First-principles data

compound; space group; case; functional; result
TiNbVIr(110) surface; F-43m, cubic; 10.9-Å-thick slab; HSE06 hybrid DFT; DOS within ~0.2 eV of EF 0.616 states/eV per atom
TiTaCN(11-20) surface; R3m, rhombohedral; 4.6-Å-thick slab; r2SCAN meta-GGA; DOS within ~0.2 eV of EF 0.455 states/eV per atom
HfNi2Cu(100) surface; I4/mmm, tetragonal; 7.5-Å-thick slab; HISS+SOC; DOS within ~0.2 eV of EF 0.504 states/eV per atom
ScNi2Ge2(100) surface; I4/mmm, tetragonal; 3.9-Å-thick slab; r²SCAN+rVV10; DOS within ~0.2 eV of EF 0.625 states/eV per atom
Ca2AuGe2; C2/m, monoclinic; -; r2SCAN meta-GGA; DOS within ~0.2 eV of EF 0.286 states/eV per atom
BaCoSi2(100) surface; Pmmn, orthorhombic; 9.7-Å-thick slab; r²SCAN+rVV10; DOS within ~0.2 eV of EF 0.706 states/eV per atom
VSn3S3Se5; Pm, monoclinic; two-dimensional crystal, 1L; r²SCAN+D3(BJ); "DOS within ~0.2 eV of EF 0.195 states/eV per atom; spin polarization ratio near the Fermi energy 82.42 %; largest local magnetic moment (spin contribution) 1.254 μ_B"
PtTe5; P2/m; (100) surface, 10.2 Å film; DFT-LDA; DOS within ~0.2 eV of EF 0.613 states/eV per atom